When ZrN (Fm-3m) is measured, the work function is 3.9 eV. According to PBEsol, the cubic zirconium nitride (001) surface (11.4 Å thick layer) has a vacuum work function of 2.4 eV.
According to PBE+D3(BJ), a sheet of Ni₂SeTe (space group R3m) (1L) (remark: doubtful) has a vacuum work function of 5.0 eV.